Calculated properties

Task: estimate the r2SCAN+rVV10 result for monoclinic TeS5 (#5).
Answer: mass density 3.07 g/cm³, formation energy with respect to competing phases 48 meV/atom and crystal binding energy relative to isolated atoms 2.93 eV/atom

Task: estimate the r²SCAN result for Sr3LaScN4 (P21/c).
Answer: mass density 4.77 g/cm³, formation energy with respect to competing phases 48 meV/atom and crystal binding energy relative to isolated atoms 4.77 eV/atom

Task: estimate the r2SCAN+U result for triclinic RuV2O5 (#2).
Answer: mass density 5.68 g/cm³, formation energy with respect to competing phases 69 meV/atom and density of states at the Fermi level 0.23 per eV per atom

Task: estimate the r²SCAN result for Sr2YbSi3O9 (C2/c).
Answer: mass density 4.43 g/cm³, formation energy with respect to competing phases 23 meV/atom, crystal binding energy relative to isolated atoms 6.24 eV/atom and density of states at the Fermi level 0.18 per eV per atom

Task: estimate the r²SCAN result for tetragonal La2V3N (#129) (no spin).
Answer: mass density 5.77 g/cm³, crystal binding energy relative to isolated atoms 4.79 eV/atom and density of states at the Fermi level 1.343 per eV per atom

Q: What does r²SCAN give for rhombohedral Ta2MoC2 (#160)?
A: The mass density is 12.99 g/cm³, the formation energy with respect to competing phases is 65 meV/atom, the crystal binding energy relative to isolated atoms is 7.85 eV/atom and the density of states at the Fermi level is 0.49 per eV per atom.

Task: estimate the LAK result for monoclinic K5SiP3 (#14).
Answer: mass density 2.08 g/cm³ and formation energy with respect to competing phases 52 meV/atom

Q: What does r2SCAN+rVV10 give for monoclinic GaSbSe3 (#14) (no spin)?
A: The mass density is 5.19 g/cm³ and the crystal binding energy relative to isolated atoms is 3.17 eV/atom.

Q: What does r2SCAN+rVV10 give for orthorhombic TiTeF8 (#61)?
A: The mass density is 3.85 g/cm³, the formation energy with respect to competing phases is 0 meV/atom and the crystal binding energy relative to isolated atoms is 4.42 eV/atom.

Q: What does r2SCAN+rVV10 give for hexagonal NaLiS (#194)?
A: The mass density is 1.98 g/cm³, the formation energy with respect to competing phases is 51 meV/atom and the crystal binding energy relative to isolated atoms is 3.30 eV/atom.

Task: estimate the r2SCAN+rVV10 result for BNO4 (Pbcm).
Answer: mass density 2.36 g/cm³, formation energy with respect to competing phases 55 meV/atom and crystal binding energy relative to isolated atoms 4.89 eV/atom

Q: What does r2SCAN+rVV10 give for PbTiO4 (P2/c)?
A: The mass density is 7.52 g/cm³, the formation energy with respect to competing phases is 3 meV/atom and the crystal binding energy relative to isolated atoms is 5.44 eV/atom.